Simulation summary

Fr4ZnAsP (space group R3m) by optB86b-vdW → energy of mixing from Fr4ZnP2 and Fr4ZnAs2 in the R-3m structure 0.650 meV/atom